Within harmonic transition-state theory on rev-vdW-DF2, the reaction H2* → 2 H* on Ru/Si-terminated CsCl-type RuSi(110) precovered with 14.4 Si per nm² (0.97 nm² surface supercell) (remark: this method missed its lab check on clean surfaces' barriers) is found to have a log10 of the rate constant of the forward reaction in s⁻¹ at 200 °C of 1.0, a log10 of the rate constant of the forward reaction in s⁻¹ at 300 °C of 2.5, a log10 of the rate constant of the forward reaction in s⁻¹ at 400 °C of 3.5 and a reactive sticking coefficient at 300 °C (log10) of -9.2.

Within r2SCAN on r2SCAN+rVV10 geometries, a C atom (in C6H16HfN2; bonded to 3 H and C; C-C 1.53 Å) of the adsorbed product of the step O-H* + O-Hf(NEtMe)3* → (O)2Hf(NEtMe)2* + HNEtMe (earlier: Hf(NEtMe)4 binds at O-H and loses NEtMe as HNEtMe) on hydroxylated monoclinic ZrO2(001), with 7.5 bridging OH per nm² (coverage 0.93 per nm²) (remark: the product may have lower forms) is found to have a Q_Bader of C (ground state) of 0.01 e, a Bader charge of C with the core hole (hole charge included) of -1.11 e and an increase in the adsorbate's Bader electron population with the core hole (an overestimate of the charge transfer) of 0.13.

A surface O atom (bonded to H and Si, and to B of the adsorbate; donating an H bond to O; level with the adsorbate-free surface's top heavy atom) beside intact adsorbed BMe3 on Si(100)-(2×1) with every dimer capped by one OH and one H, the OH groups aligned on one side of the row (adsorption density 0.85 nm⁻²) was studied in r2SCAN on r2SCAN+rVV10 geometries (remark: the surface is metastable, as it has a lower form), where its Q_Bader of O (ground state) equals -1.50 e and its Bader charge of O with the core hole (hole charge included) equals -0.92 e.

Within PBE0-D3(BJ)/SMD//B3LYP-D4 with no outer waters, the aqueous conversion of [Mn(NH3)5(H2O)]³⁺ (octahedral, quintet) to [Mn(NH3)5(H2O)]³⁺ (octahedral, triplet) (remark: not checked against measurements) is found to have a ΔG⦵ at 25 °C of 60.7 kJ/mol.

In on Mo's site in MoC [P-6m2] was studied in optB86b-vdW on r2SCAN geometries (remark: not checked against measurements), where its solution energy of In relative to bulk In and bulk Mo equals 5.23 eV.

Within DD-r2SCAN, S on C's site next to interstitial H in C [Fd-3m] (in its lowest form at each charge) is found to have a (+/0) defect level above the top of the valence band of 4.13 eV, a d(E_T − E_V)/dp, +1/0 level of 3 meV/GPa and a pressure coefficient of the (+1/0) transition level relative to the conduction band, as depth below the CBM of 2 meV/GPa.

Within r2SCAN with HSE06 band edges + a polaron self-interaction correction, Ca incorporated on the Al sublattice in InAl3As4 [P-43m, No. 215] (chemically ordered alloy) (remark: not converged with the cell's size; may be too deep; this method missed its lab check) is found to have a (0/−) defect level above the top of the valence band of 0.38 eV and a (0/−) defect level below the bottom of the conduction band of 1.77 eV.

Within HSE06, Ir incorporated on the Ti sublattice in rutile (TiO2) (charge +1, spin 1, about D2h symmetry, nucleus: O with 1 Ir at 1.97 Å and 2 Ti at 1.97 to 1.99 Å, 1.97 Å from the atom with the most spin, mean of 4 alike) is found to have an oxygen-17 hyperfine interaction tensor eigenvalue closest to zero of 3.50 MHz, a ¹⁷O HFC principal value A_ii (second largest in magnitude) of 4.51 MHz, an oxygen-17 hyperfine interaction tensor eigenvalue farthest from zero of -19.8 MHz and a core-polarization contribution to the ¹⁷O isotropic hyperfine coupling constant of 5.85 MHz.

One impact of a neutral 15 eV Ar atom on reorganized amorphous Si3N4 network with fluorine and NH present (incidence angle 0° from the normal, aiming point displaced 0.1 Å from the centre of the widest gap between the outermost atoms, closest approach of the incident line 0.24 Å to H 1.7 Å down and 0.37 Å to N 2.5 Å down from the top, substrate temperature 0 K) was studied in r2SCAN molecular dynamics (remark: the total energy wasn't well conserved; one trajectory, not a mean; a learned potential made the glass), where its maximum Si recoil energy in the slab equals 0.95 eV, its maximum N recoil energy in the slab equals 4.29 eV, its maximum F recoil energy in the slab equals 0.57 eV and its maximum H recoil energy in the slab equals 2.01 eV.

Within ωB97M-V/SMD//B3LYP-D4, the reaction of the HF2⁻ anion with MoO2(OH)–OMoO2OH (model compound for MoO3) that cleaves the Mo–O linkage in water (1 explicit waters added, 1 mol/L etchant, incoming group attaches to the metal first) (remark: this method missed its lab check; the metal has fewer neighbors than in many solids, so may react far more easily than its film; the metal may hold too few waters; with so few waters the barrier may be far off; ωB97M-V's barriers on metals are below measured ones; forms with a further bridge, which can be much lower, were left out) is found to have a gas-phase electronic contribution to the activation free energy at 25 °C of 66.4 kJ/mol, a solvation part of ΔG_act (continuum model, T = 25 °C) of -24.0 kJ/mol, a ZPE part of the Gibbs barrier (25 °C) of -11.7 kJ/mol, a thermal contribution to the activation enthalpy (excluding zero-point energy) at 25 °C of -2.8 kJ/mol and an entropy correction (-TΔS) to the Gibbs activation energy at 25 °C of 4.7 kJ/mol.

The Mo-Mg pair (Mo_In–Mg_In) in bixbyite In2O3 [Ia-3, No. 206] (charge +1, spin 1/2, on the In site with 6 O at a mean 2.18 Å and the In site with 6 O at a mean 2.19 Å, about C1 symmetry, nucleus: Mo with 6 O at 1.81 to 2.20 Å, part of the defect and with the most spin) was studied in r2SCAN on HSE06 geometries (remark: transition-metal guests' couplings missed their lab check; the orbital term is left out, and may be large), where its isotropic ⁹⁵Mo hyperfine coupling a equals 81.0 MHz and its molybdenum-95 axial hyperfine coupling b (A∥ = a + 2b) equals 31.8 MHz.

A surface Hf atom (bonded to 6 O and H, and to Si of the adsorbate; 1.6 Å below the adsorbate-free surface's top heavy atom) beside intact adsorbed SiH2 on OH-terminated amorphous HfO2 (6.7 OH nm⁻²) (adsorption density 0.84 nm⁻²) was studied in HSE06 ΔSCF on r2SCAN+rVV10 geometries (remark: its lab check passed, but had no case like this; one small patch, and a learned potential made the glass; at best metastable, as a reacted form is lower; a bond of the surface opens; less sure for a transition metal in a compound), where its Hf 4f7/2 BE shift from the substrate signal equals -0.49 eV.

The recoil ejection of Ga from the surface of clean In0.5Ga0.5As(110) (50° off-normal (outward) kick at a random open azimuth on the Ga atom 0.84 Å under the highest atom, 3-fold Ga-As bonded to the surface, 1.46 nm² surface cell at 0 K) was studied in r2SCAN molecular dynamics (remark: not checked against measurements), where its estimated outward kinetic energy E_k retained by the gallium atom after ejection by a recoil of 11.49 eV equals 0.11 eV, its estimated outward kinetic energy E_k retained by the gallium atom after ejection by a recoil of 12.4 eV equals 0.45 eV and its estimated outward kinetic energy E_k retained by the gallium atom after ejection by a recoil of 13.21 eV equals 0.76 eV.

Within HISS + one-dimensional multiphonon theory with HSE06 coupling, Cd on Ti's site in tetragonal SrTiO3 [I4/mcm] (net spin 1 μB at charge +1 and 0 μB at charge 0, in a metastable form at charge 0) (remark: depends on the cell's size; may include a distortion of the host itself; other routes probably dominate; such values missed their lab check badly, and real capture can be far faster) is found to have a σ_n (direct multiphonon, 300 K, q = +1) of 6.4e-20 cm².

Within r2SCAN+rVV10, vacancy-compensated Ca-doped Pca2₁ HfO2, Ca on 6.25% of cation sites and vacancies on 3.12% of O sites (Hf30Ca2O62 SQS (one configuration), (001) film strained biaxially by 0%, collective polarization reversal, o-t-o path) (remark: the tetragonal structure is distorted) is found to have a mean displacement of the anion sublattice relative to the cation sublattice of 0.493 Å and a mean effective charge of an anion over its switching displacement of -1.95 e.

Within HSE06 on r2SCAN geometries, InGaZnO4:B (R3m, 25% substitution on the Zn site, [B] = 3.1×10²¹ cm⁻³) (crystalline, Ga and Zn in distinct layers, ordered neutral dopants, lattice constants fixed at pristine r2SCAN values, dopant site symmetry m, SOC neglected) (remark: this method missed its lab check; the host is distorted throughout the cell; another form is close in energy, and other methods may prefer it) is found to have a computed bandgap shift of the undoped host with the same number of added electrons and a uniform compensating background of -0.244 eV, an upward shift of the absorption onset energy (pristine host, same electron density, uniform neutralising background) of 1.878 eV, an electron effective mass from the plasma frequency (undoped host in jellium, same n) of 0.610 m_e and an unscreened plasma energy ħω_p of the undoped host at the same electron density in jellium of 2.63 eV.

An O atom (bonded to 1 In and 3 Zn; 3.93 Å from the defect) at an O vacancy holding two H (charge +2; as one H on metal and a hydroxyl; the missing O was bonded to 1 In and 3 Zn; nearest metals Zn at 1.9 Å, Zn at 2.0 Å, In at 2.2 Å, Zn at 2.2 Å and Zn at 2.8 Å) in amorphous In-Zn-O with In:Zn = 1:2 was studied in r2SCAN (remark: such values missed their lab check; a learned potential made the glass), where its ¹⁷O NMR quadrupolar coupling parameter C_Q equals 2.34 MHz and its EFG asymmetry parameter η equals 0.89.

The Fe-F pair (Fe_Ga–F_N) in GaN (Cs-symmetric defect, net charge +1) was studied in PBEsol at r2SCAN's lattice, where its average distance between the defect F atom and 3 neighboring Ga atoms equals 2.091 Å.

the gas-phase dissociative ionization e⁻ + TeCl(NEt2) → TeCl⁺ + NEt2 + 2 e⁻ was studied in CCSD(T)//ωB97X-D3(BJ) (remark: not checked against measurements), where its thermochemical threshold E_th(0 K) equals 10.87 eV.

Within optB86b-vdW, a bilayer of MoSiGeN4 (N-Ge-N-Mo-N-Si-N from the bottom) on WSi2N4 in AbBcBbA BaAcAaB stacking (site order bottom to top, uppercase = anion, coherently strained layers) (remark: not checked against measurements) is found to have a computed E_g of 0.69 eV.

Within r2SCAN ΔSCF, the Hf-Ga pair (Hf_Al–Ga_Al) in AlN (charge +1, atom: Hf with 5 N at 2.02 to 2.91 Å, part of the defect) (remark: such values missed their lab check, which had only other elements; the frozen core may make Hf's shifts 10 to 20% too large) is found to have a Hf 4f BE shift referenced to the hafnium-on-aluminum defect with charge +1 of -0.07 eV, an initial-state component of the Hf 4f XPS chemical shift, referenced to hafnium substituting for aluminum in the +1 charge state of -0.07 eV and a final-state contribution to the Hf 4f core-level shift relative to Hf on the Al site in charge state +1 of 0.00 eV.

Within transition-state theory with Eckart tunneling on ωB97M-V//ωB97X-D3(BJ), the bimolecular gas-phase exchange CrO2Cl2 + SiH2Cl2 → CrH(O)2Cl + SiHCl3 (remark: not checked against measurements) is found to have a common logarithm of the high-pressure limiting rate coefficient in cm³ molecule⁻¹ s⁻¹ at 100 °C of -29.7, a common logarithm of the high-pressure limiting rate coefficient in cm³ molecule⁻¹ s⁻¹ at 200 °C of -26.6, a common logarithm of the high-pressure limiting rate coefficient in cm³ molecule⁻¹ s⁻¹ at 300 °C of -24.5 and a common logarithm of the high-pressure limiting rate coefficient in cm³ molecule⁻¹ s⁻¹ at 400 °C of -23.1.

Within r2SCAN ΔSCF, the F-Al pair (F_O–Al_Ge) in rutile GeO2 [P42/mnm, No. 136] (charge 0, atom: Al with 5 O at 1.82 to 1.90 Å and 1 F at 1.94 Å, part of the defect) (remark: such values missed their lab check, which had only other elements) is found to have an Al 2p BE shift referenced to the aluminum-on-germanium defect with charge -1 of 0.74 eV, an initial-state component of the Al 2p XPS chemical shift, referenced to aluminum substituting for germanium in the -1 charge state of 0.70 eV and a final-state contribution to the Al 2p core-level shift relative to Al on the Ge site in charge state -1 of 0.04 eV.

Within r2SCAN molecular dynamics, a recoiling O atom in Si2N2O (sinoite structure, axes c < b < a, bonded to 2 Si, 200-atom cell at 0 K, kicked along [-0.39 1 -0.21], 48° from pointing at a bonded neighbour, on a line that passes 0.6 Å from the N atom 2.6 Å ahead, one trajectory after a recoil of 22.6 eV) is found to have a time of maximum potential energy of 45.6 fs, a PKA displacement at the potential energy maximum of 4.17 Å, a N–N distance of closest approach in the simulation cell of 2.44 Å, a N–O distance of closest approach in the simulation cell of 1.71 Å, a N–Si distance of closest approach in the simulation cell of 1.53 Å and an O–O distance of closest approach in the simulation cell of 1.74 Å.

Within r2SCAN, the F-O pair (F off-centre on a vacant Si site and O off-centre on a vacant Ni site) in NiSi [Pnma, No. 62] (MnP type structure, 96-site supercell, 4.47 Å apart, on lattice sites 4.04 Å apart, sharing no host neighbours, F beside 3 Ni, O beside 3 Si) is found to have a nearest O–Si separation of 1.74 Å and an off-centre shift of oxygen relative to its lattice site of 1.15 Å.

The removal of one surface atom as GaCl3(g) on initially clean amorphous InGaZnO4 with 7.7 O atoms per nm² each replaced by 2 Cl (surface unit cell of 1.16 nm²) was studied in RPBE//r2SCAN+rVV10 (remark: not checked against measurements; a rebuilt layer, which a real surface needn't reach; an upper bound; one patch of a glass that a learned potential made), where its removal energy at the easiest site found, with any ligands taken from the surface equals 0.44 eV.

Within detailed balance with unit sticking on r2SCAN+rVV10//rev-vdW-DF2, the adsorbate cyclo[CH2CH2CH2CHCH] on a HfN(100) slab with Hf and N both in the terminating layer (remark: the same calculation in rev-vdW-DF2 missed its lab check on binding energies) is found to have a log10 of the rate constant for desorption in s⁻¹ at 200 °C of 0.4, a log10 of the rate constant for desorption in s⁻¹ at 300 °C of 3.4 and a log10 of the rate constant for desorption in s⁻¹ at 400 °C of 5.5.

A free-standing 1.85 nm thick (111) film of TiAl [P4/mmm] (indices of the four-atom cell, 8 atomic layers) was studied in PBEsol on rescaled r2SCAN geometries (remark: this method missed its lab check on elements' work functions), where its work function Φ equals 4.39 eV.

One NO molecule in amorphous SiO2 of ordinary density, built by bond switching (at one cell's lowest site, centred 2.8 Å from the nearest atom of the undisturbed glass, closest contact N to O 2.82 Å, at rest) was studied in r2SCAN+rVV10 (remark: the glass is a bond-switching model; the search can miss sites where the gas takes an electron or reacts), where its molecular Bader charge equals -0.01 e, its molecular spin population as a fraction of that of the isolated molecule equals 0.99, its bond length r of the molecule equals 1.165 Å, its displacement of the most displaced atom of the amorphous host equals 0.06 Å and its energy cost of deforming the glass equals 0.01 eV.

Within rev-vdW-DF2, the saddle point for P diffusing into stepped Ir(211) (between the most favorable on-surface site and the most favorable site in the first 2.15 Å below the surface, 1.4 P atoms/nm²) (remark: the saddle leads to a state with a displaced host atom) is found to have a height of the phosphorus atom over the uppermost atoms of the pristine surface of -1.54 Å, a shortest d(P–Ir) of 2.20 Å and a P Bader charge of 0.46 e.

Within r2SCAN+rVV10, the reaction Ta-N + H2 → Ta-H + H-N of one molecule with one Ta-N bond in Ta3N5 (amorphous) (one representative bond, d(Ta–N) = 2.18 Å, forming ∠Ta–N–Ta = 92° and 95°, attacked Ta bound to 6 N, leaving N to 3 Ta) (remark: a learned potential made the glass; the attacked bond doesn't fully break) is found to have a computed E_LUMO − E_HOMO at Γ for the TS cell of 1.62 eV and a computed supercell band gap at Γ in the product state of 1.59 eV.

the transition state of the gas-phase oxidative addition Rh(C2H4)2(acac) + CH3OH → RhH(C2H4)2(CH3O)(acac) (singlet path; acac: acetylacetonate) was studied in ωB97X-D3(BJ), where its breaking oxygen–hydrogen bond distance equals 1.50 Å, its Mayer bond order of the breaking O–H bond equals 0.28, its Rh-O distance (forming bond) equals 2.07 Å, its Mayer bond order of the forming Rh-O bond equals 0.51, its Rh-H distance (forming bond) equals 1.55 Å and its Mayer bond order of the forming Rh-H bond equals 0.64.